Calculated properties

At the DFT (PBEsol) level, AuRb4KO2Te in P4/mmm shows a θD from elastic constants of 163.6 K.
According to DFT (PBEsol), SnHfSe2Te2 in C2/m has a cell length a of 14.29 angstrom, a length of lattice vector b of 3.805 angstrom, a lattice parameter c of 7.114 angstrom, a density ρ of 7.029 g/cm³, an average nearest-neighbor distance ⟨dNN⟩ of 2.774 angstrom and a conventional unit cell angle β of 119.8 degrees.
At the MACE-MPA-0 (machine-learned potential) level, a C-on-N substitution in Sn2Ca4N in I4_1/amd (site fraction 1/4) shows a ΔE_sub of 2.78 eV.
According to mBEEF, Sn2Si6C2Ge5P in P1 (near pair) has a near-Fermi-level density of states (DOS, window half-width ≈ 0.4 eV) of 0.141 states/eV per atom.
According to DFT (PBEsol), a (010) slab of WTi in Cmme (t_film = 9.1 Å) has a near-Fermi-level density of states (DOS, window half-width ≈ 0.2 eV) of 1.438 states/eV per atom.
According to DFT (PBEsol), InCdZnCuS4 in I-4 has a ΔEf of -0.62 eV/atom.
According to MS-B86bl, Li substituting for Ru in L12 NbRu3 in Pm-3m (1 in 24) (remark: doubtful: it includes the strain energy of another functional's geometry) has a ΔE_sub of 0.99 eV.
According to hybrid DFT (HSE06), a (11-20) slab of Al2Ga3N2As3 in R3m (t_film = 3.7 Å) has an electron affinity (EA) of 3.07 eV.
At the DFT (PBEsol) level, a neutral N vacancy (site 2 of 3) in HfTi7N4 in Imm2 (36-atom cell, from the pure elements) shows a ΔEf of 4.73 eV.
At the DFT (PBEsol) level, a (100) slab of Co3RhMn4 in I4/mmm (t_film = 10.1 Å) shows a workfunction of 4.75 eV.
At the HISS level, a (001) slab of HfCu2BaSe4 in I222 (t_film = 4.2 Å) shows a theoretical E_gap of 3.54 eV.
According to optPBE-vdW, Cr2Y2CSi2 in C2/m has a theoretical E_gap of 0.00 eV.
According to WC, MoNbC2 in P-62m has a ΔEf of -0.21 eV/atom.
At the LAK level, PdRb2Br3I in Amm2 (remark: doubtful) shows a reciprocal of the direction-averaged inverse hole effective mass of 2.210 m_0.
According to vdW-DF-cx, PtPd2Ge2 in Cmc2_1 has a near-Fermi-level density of states (DOS, window half-width ≈ 0.2 eV) of 0.352 states/eV per atom.
According to hybrid DFT (HSE06), the (311) surface of RhCo3 in Pm-3m (6.5 Å film) (remark: doubtful: it includes the strain energy of another functional's geometry) has a surface energy of 1.98 J m⁻².